Calculated properties

Sn4Pb9Si3 [P3m1] / PBEsol / heat of formation: 0.33 eV atom⁻¹
Na4MgAu [I422] / MACE-MPA-0 (machine-learned potential) / heat of formation: -0.13 eV atom⁻¹
Y3Sc2InAs6 [P3m1] / r²SCAN / heat of formation: -1.43 eV atom⁻¹
MoWSb2 [P-3m1] / r²SCAN (remark: doubtful: it includes the strain energy of another functional's geometry) / heat of formation: 0.43 eV atom⁻¹
Co5Pd [Cm], ferromagnetic order / LDA (remark: doubtful: it includes the strain energy of another functional's geometry) / heat of formation: 0.08 eV atom⁻¹
SnPbSe2 [Pmn21] / rev-vdW-DF2 / heat of formation: -0.50 eV atom⁻¹
ZrSi5C5Sn [Cm] / PBE / heat of formation: 0.15 eV atom⁻¹
WMoS2Se2 [P-6m2] / rev-vdW-DF2 / heat of formation: -0.78 eV atom⁻¹
GeYSb3Te7 [P3m1] / r²SCAN (remark: doubtful: it includes the strain energy of another functional's geometry) / heat of formation: -0.42 eV atom⁻¹
ZrTa2TiSi4 [Pmmm] / PBE / heat of formation: -0.37 eV atom⁻¹
Ge2Ga2Te5 [Cm] / optB88-vdW / heat of formation: -0.12 eV atom⁻¹
BaSrRu2O6 [Amm2] / PBEsol / heat of formation: -1.82 eV atom⁻¹
CrPtTe4 [P-3m1] / PET-OMat-S (machine-learned potential) / heat of formation: -0.32 eV atom⁻¹
CdHgZn2S4 [P3m1], P3m1 order with 30% unlike pairs / SevenNet-l3i5 (machine-learned potential) / heat of formation: -0.57 eV atom⁻¹
TbCo4P2 [P42/mnm] / PBE / heat of formation: -0.75 eV atom⁻¹
Co3RhAl4 [Im-3m] / PET-OMat-S (machine-learned potential) / heat of formation: -0.70 eV atom⁻¹